Simulation summary

According to DD-PBE0 on HSE06 geometries, a Cu-on-La substitution in hexagonal lanthanum oxide (space group P-3m1) (charge -1, spin 1/2, about Cs symmetry, nucleus: La with 7 O at 2.36 to 2.82 Å, 4.03 Å from the atom with the most spin, mean of 2 alike) has a spin-up minus spin-down electron count in the atom's Voronoi cell of 0.003 electrons.
According to HSE06 hybrid DFT, free-standing 2H-MoSe$_2$ ML with Zr at one Mo site and an H atom adsorbed beside it (remark: the same atoms are lower as another defect; such sites, shapes and spins missed their lab check) has a nearest-neighbor H–Se distance in charge state -1 of 1.59 Å and a Bader partial charge on the H atom, cell charge -1 of -0.08 e.
At the HSE06 hybrid DFT level, Zn on Hf's site near the interface of amorphous HfO2 on amorphous InGa3Zn2O8 (5.6 Å into the amorphous HfO2 from interface 2, at a site bonded to 7 O) (remark: one site in one model; includes a wider rearrangement of the stack; involves a charge at which the stack's own anions bond to each other; not converged with the cell's size; this method missed its lab check) shows an ε(0/-2) − E$_{VBM}$, a-InGa$_3$Zn$_2$O$_8$ of 1.35 eV, a conduction band minimum of amorphous InGa$_3$Zn$_2$O$_8$ minus the (0/-2) charge transition level of 1.51 eV, an ε(0/-2) − E$_{VBM}$, a-HfO$_2$ of 1.25 eV and a conduction band minimum of amorphous HfO$_2$ minus the (0/-2) charge transition level of 4.31 eV.
According to RPBE at r2SCAN's lattice, the complex formed by a vacant Ge site and a H interstitial in hexagonal germanium dioxide (charge -3, C1 symmetry, local vibrational mode: the highest of 3, mainly a stretch of O-H) (remark: rough, as the stretch pulls hard on its neighbours) has a vibrational wavenumber in the harmonic approximation using a cell with 72 sites and a single k point of 2062 cm^-1.
At the PBE0-D3(BJ)/SMD//B3LYP-D4 level, neutral Si–N hydrolysis of Si(NH$_2$)$_3$-NH$_2$ (Si3N4 cluster model) in water (associative mechanism, in pure water, 4 extra water molecules treated explicitly) (remark: this method missed its lab check) shows a G(reactant complex) − G(separated reactants) at 25 °C of 2.8 kJ mol⁻¹, a G(TS1) − G(separated reactants) for Si–O formation at 25 °C of 70.4 kJ mol⁻¹, a free energy of intermediate 1 (adduct) at 25 °C with respect to the separated reactants of -12.9 kJ mol⁻¹, a free energy of intermediate 2 (an adduct) with respect to the isolated reactants at 25 °C of -10.2 kJ mol⁻¹, a G(TS2) − G(separated reactants) for the Si–N bond-breaking step at 25 °C of -8.2 kJ mol⁻¹ and a ΔG of the product complex vs. separated reactants (25 °C) of -73.0 kJ mol⁻¹.
According to BEEF-vdW on rescaled rev-vdW-DF2 geometries, Rh in place of one Si atom 5.4 Å below the Si-terminated C49-TiSi2(021) surface (axes a < c < b) (remark: the same calculation in rev-vdW-DF2 missed its lab check on pure metals; the real surface would probably be partly covered by its own adatoms) has a substitution energy of Rh for Si relative to bulk Rh and bulk Si of 0.65 eV.
At the LAK on r2SCAN geometries level, an In atom (bonded to 6 O at 2.10 to 2.25 Å) in amorphous oxide with a metal composition of In:Ga:Zn = 4:1:1 (defect-free quenched configuration #6) (remark: such values missed their lab check, which had only other elements; a learned potential made the glass) shows a C_Q (e²qQ/h) of ¹¹⁵In of 102 MHz.
At the rev-vdW-DF2 level, Rh(EtCp)(chd) adsorbed on Rh(100) (chd: 1,3-cyclohexadiene) shows a ΔZPE_ads of -0.12 eV, a Bader net charge Q$_{ads}$ of 0.11 e, a ΔΦ upon adsorption (1 adsorbate per 1.82 nm²) of -1.44 eV and a largest harmonic frequency of the adsorbed species of 3118 cm^-1.
At the HSE06 hybrid DFT level, the complex formed by an Al-on-Si substitution and an O-on-N antisite defect in sinoite (disilicon dinitride oxide) (lowest-energy configuration for each charge state) (remark: not checked against measurements) shows a minimum principal component of the elastic dipole tensor for q = 0 (positive = expansive) of 0.4 eV, a middle principal value of the elastic dipole tensor P$_{ij}$ at q = 0 (positive = expands the crystal) of 2.9 eV and a largest eigenvalue of the defect force-dipole tensor at charge 0 (positive when the defect expands the lattice) of 5.6 eV.
At the LDA + Kubo-Greenwood on PBEsol geometries level, nitrogen atoms inserted at random interstitial positions in zirconium trialuminide (space group I4/mmm) (tetragonal D0_23, ratio of defects to lattice sites 5.8:100, frozen lattice, mean over directions) (remark: not checked against measurements; the interstitials may not be on their most stable site) shows a residual electrical resistivity of 90.0 μΩ·cm and a residual electrical resistivity normalized by defect concentration of 16 μΩ cm per % of sites.
According to ωB97M-V//r2SCAN+rVV10, the reaction BH3(g) + Cl* → BH2* + HCl(g) (exchange with a surface group; the two bonds swap partners) at a surface Sn atom next to Ge on Ge(001)-(2×1)-Cl surface (surface cell area 2.56 nm²) (remark: not checked against measurements; the saddle covers only part of the step) has an E$_a$ (relative to the adsorbed state) of 0.90 eV, an apparent barrier referenced to separated reactants of 0.43 eV and an energetic span of the reaction path, desorption included (largest rise from any state to a later one) of 0.90 eV.
At the r2SCAN meta-GGA level, an O atom (bonded to 1 Ga and 3 Zn; 3.65 Å from the defect) at an O vacancy holding one H (charge +1; as H on metal; the missing O was bonded to 1 Ga and 2 Zn; nearest metals Ga at 1.7 Å, Zn at 1.9 Å, Zn at 2.1 Å, Ga at 3.2 Å and Zn at 3.2 Å) in amorphous Ga-Zn mixed oxide with a molar Ga-to-Zn ratio of 1:5 (remark: not checked against measurements; a learned potential made the glass; without the cell's charged background, about 0.2 eV higher per unit of positive charge; with the core hole its sign may differ) shows an initial-state O 1s core-level binding energy shift relative to the O average in the defect-free film of 0.34 eV and a defect-induced initial-state shift in the O 1s binding energy of the same atom of 0.01 eV.
According to harmonic transition-state theory on optB88-vdW//rev-vdW-DF2, the reaction Ir(acac)(CO)2* + H* → Ir(CO)2* + Hacac* on Ir(211) precovered with 5.5 H per nm² (1.82 nm² cell, Hacac: acetylacetone (enol), acac: acetylacetonate) (remark: the same calculation in rev-vdW-DF2 missed its lab check on clean surfaces' barriers; an adsorbed state may be short-lived; the barrier may be too low, as DFT didn't follow the whole path; DFT didn't follow the whole path; may be too fast, as any rise to the separated fragments isn't counted) has a log10 of the forward rate constant in s⁻¹ at 200 °C, per site at unit coverages of 2.2, a log10 of the forward rate constant in s⁻¹ at 300 °C, per site at unit coverages of 4.1 and a log10 of the forward rate constant in s⁻¹ at 400 °C, per site at unit coverages of 5.5.
At the LAK level, F on O's site in a stack of amorphous HfO2 and amorphous SiO2 between TiN(001) electrodes with 1.7 more O per nm² (9.0 Å from the electrode's outer plane at interface 2 (with the amorphous SiO2) and 1.8 Å from the boundary between the oxides, in the amorphous SiO2, at a site bonded to 2 Si, 8.6×10¹³ per cm²) (remark: one site in one model; another charge is nearly as low) shows a stable charge state for E$_F$ at the electrode Fermi level of 1 e, a Bader charge transfer from defect to electrode, in electrons gained by the electrode of 0.48 and a fluorine Bader charge of -0.89 e.
At the r2SCAN meta-GGA level, a free-standing wire, 0.45 nm across and running along [111], of triniobium aluminide (space group Pm-3n) (wire stoichiometry Al$_2$Nb$_6$, 8 atoms in the 1D unit cell) (remark: this method missed its lab check on elements' work functions; partly reconstructed from the ideal cut; magnetic here, unlike the bulk, perhaps spuriously; counted from a Fermi level inside its gap) shows an electron work function of 3.52 eV.
At the r2SCAN+rVV10 level, Ga(C2H5)3 adsorbed on a bare Cu(100) slab (intact molecule, surface coverage 0.99 nm^-2) (remark: this method missed its lab check; partly dissociated, with a bond stretched by over 18%) shows an adsorption energy, defined as E(adsorbate/surface) − E(surface) − E(free adsorbate) of -1.61 eV.
At the transition-state theory on r2SCAN+rVV10 level, the reaction GeH3SiH3(g) + H* → GeH3* + SiH4(g) (exchange with a surface group; the molecule's Ge atom gives one of its own H atoms to the leaving group, and takes the surface's) at a surface Ge atom on hydrogen-passivated germanium (111) surface (surface cell area 1.25 nm²) (remark: not checked against measurements) shows a log10(rate/s⁻¹) per free site from the gas at 1 Torr, 300 °C of -8.3, a log10(rate/s⁻¹) per free site from the gas at 1 Torr, 400 °C of -6.6, a log10(rate/s⁻¹) per free site from the gas at 1 Torr, 500 °C of -5.3, a common logarithm of the rate constant in s⁻¹ for the adsorbed reactant to cross the barrier at 300 °C of 0.7 and a common logarithm of the rate constant in s⁻¹ for the adsorbed reactant to cross the barrier at 400 °C of 2.5.
At the HISS level, the complex formed by a Zn substitutional and a Si self-interstitial in diamond cubic silicon (spin state with total moment 1 μB for defect charge +1 and 0 μB for defect charge 0) (remark: it has rearranged away from the named sites) shows a ΔQ (+1/0) of 0.26 amu^½ Å and a largest shift in atomic position between the relaxed +1 and 0 charge states of 0.01 Å.
According to rev-vdW-DF2//r2SCAN+rVV10, the reaction Al(SCH3)2* + CH3SH(g) → Al(SCH3)3* + H* (on O) at a top Al atom (originally bonded to 3 O) on clean α-Al$_2$O$_3$(0001) surface (surface unit cell of 1.37 nm²) (remark: not checked against measurements) has a ΔE$_{uptake}$ of the ligand of -2.44 eV.
According to r2SCAN meta-GGA, an O atom (bonded to 3 Ga; 3.18 Å from the defect) at an O vacancy (charge +2; the missing O was bonded to 3 Ga; nearest metals Ga at 1.9 Å, Ga at 2.2 Å, Ga at 2.3 Å, Ga at 3.0 Å and Ga at 3.5 Å) in amorphous Ga-Zn mixed oxide with a molar Ga-to-Zn ratio of 5:1 (remark: such values missed their lab check; a learned potential made the glass) has a ¹⁷O NMR quadrupolar coupling parameter C_Q of 6.27 MHz and an asymmetry parameter η of the electric field gradient tensor of 0.43.
At the HSE06 hybrid DFT level, wurtzite ZnO with Al on 4.17% of the cation sites and compensating vacancies on 2.08% of the cation sites (stress-free, one quasi-random Zn45Al2O48 cell, single domain) (remark: not checked against measurements) shows an e$_{33}$ of 1.18 C/m2, an e$_{31}$ of -0.52 C/m2, an e$_{15}$ of -0.43 C/m2 and a clamped-film piezoelectric coefficient e$_{31}$,f of -1.08 C/m2.
According to DD-r2SCAN, the complex formed by a Ga-on-In substitution and a vacant In site in bixbyite indium oxide (at In sites with 6 O neighbors (average 2.19 Å) and 6 O neighbors (average 2.19 Å), spin moment 2 μB in the +1 charge state and 1 μB in the 0 charge state) (remark: the same atoms are lower as another defect; the host also self-traps holes; from an extrapolated curve; such barriers missed their lab check, and real ones can be far lower) has a ΔE$_b$ for hole capture, q = 0 (classical, from potential energy curves along the configuration coordinate) of 0.04 eV.
According to r2SCAN meta-GGA, polar orthorhombic (Pca21) ZrO2 with Sc on 3.12% of the cation sites and Cl on 1.56% of the anion sites (stress-free, one quasi-random Zr31ScO63Cl cell, lowest unconstrained path found for polarization reversal in 32 formula units) (remark: not checked against measurements; the saddle is unconfirmed) has a ΔE$_{sw}$ (switching barrier) of 39.4 meV per formula unit.
At the PBE0-D3(BJ)/SMD//B3LYP-D4 level, Sn-O bond breaking by HF$_2$⁻(aq) in SnO$_2$ modeled as a Sn(OH)$_3$-OSn(OH)$_3$ cluster (3 additional explicit waters, etchant concentration 1 mol/L, via initial coordination of the entering group to the metal) (remark: this method missed its lab check; includes the metal's uptake of water; the metal may hold too few waters; forms with a further bridge, which can be much lower, were left out) shows a ΔG of the product complex vs. separated reactants (25 °C) of -109.6 kJ mol⁻¹.
At the transition-state theory with Eckart tunneling on ωB97M-V//ωB97X-D3(BJ) level, the gas-phase oxidative addition WCp2 + SiH4 → WH(SiH3)Cp2 (remark: this method missed its lab check on rates; spin-contaminated; needs a change of spin, so may be far slower; another path, which needs no crossing of spins, may set the rate; may be far slower at low pressure; strong spin-orbit coupling is left out) shows a log10 of the singlet-channel reaction efficiency k/k$_{coll}$ at 100 °C in the high-pressure limit of -7.9, a log10 of the singlet-channel reaction efficiency k/k$_{coll}$ at 200 °C in the high-pressure limit of -7.0, a log10 of the singlet-channel reaction efficiency k/k$_{coll}$ at 300 °C in the high-pressure limit of -6.3 and a log10 of the singlet-channel reaction efficiency k/k$_{coll}$ at 400 °C in the high-pressure limit of -5.8.
According to PBEsol on r2SCAN geometries, one impact of a neutral 25 eV F atom on clean m-HfO$_2$(-111) (incidence along the surface normal, lateral distance 0.80 Å to the O atom 1.2 Å below the top and 1.59 Å to the Hf atom 1.2 Å below the top, slab temperature 0 K, at peak projectile force) (remark: not checked against measurements; one trajectory, not a mean) has an E$_{pot}$ relative to the resting slab plus the isolated projectile of 8.55 eV.
At the PBEsol on r2SCAN+rVV10 geometries level, (001)-oriented polar orthorhombic ZrO$_2$ (space group Pca2_1) between short-circuited (110)-oriented molybdenum electrodes (8 cation planes thick, bcc Mo strained to fit the film, abrupt single-domain model, polarization counted from cubic fluorite, with 1/2 O added for each outermost cation at its top interface, polarized toward the top interface) (remark: not checked against measurements) shows a change in electron barrier height at the top interface relative to the stoichiometric interface of -0.01 eV.
According to rev-vdW-DF2, the band of the S-C stretch of CH2 bonded to C and S (one mode per cell) at the reacting site after the step EtSH → SEt* + H* (EtSH dissociates at a bond to H) on Mo(110) (clean) (1.1 nm² supercell) (remark: such values missed their lab check in r2SCAN+rVV10; the product may have lower forms) has a vibrational frequency in the harmonic approximation of 580 cm^-1.
At the r2SCAN meta-GGA level, a Ti-on-Ga substitution in ordered Ga$_{0.875}$Al$_{0.125}$As (space group F-43m) (ordered alloy, 24g site, CN = 4 (As), mean bond 2.46 Å) (remark: the spin is unsure) shows an unpaired electron number in the q = +1 state of 0.0, an unpaired electron number in the q = 0 state of 1, an unpaired electron number in the q = -1 state of 2, a Ti local moment for q = 0 (PAW sphere) of 0.86 μ_B and a Ti local moment for q = -1 (PAW sphere) of 1.41 μ_B.
At the r2SCAN+rVV10 level, an isolated W adatom on W-doped Ru(0001) (25% substitution in the first layer) (remark: this method missed its lab check on metal adatoms; the added element's arrangement is assumed) shows a ΔE$_{ads}$ from the free atom (negative = exothermic) of -7.015 eV.
According to rev-vdW-DF2//r2SCAN+rVV10, the etch step (*C)3CH + F(g) → (*C)3C• + HF(g) (F• taking H) on hydrogen-terminated diamond(111), one H atom per top C (surface unit cell of 0.88 nm²) (remark: not checked against measurements; its electronic state is in doubt; the gas has taken charge in one state, which semilocal DFT tends to put too low) has an adsorption energy of the reactant in the initial state, negative when bound of -1.97 eV.
At the r2SCAN meta-GGA level, Mg on Ga's site next to a vacancy of Ga in wurtzite GaN (space group P63mc) (net spin 3 μB at charge -1 and 2 μB at charge -2) (remark: the spin is unsure; the pair isn't bound at some charges; such values missed their lab check) shows an emission linewidth at 0 K for electron capture by the -1 charge state of 0.34 eV and a spectral width of the emission at T = 0 K (h⁺ capture, initial q = -2) of 0.33 eV.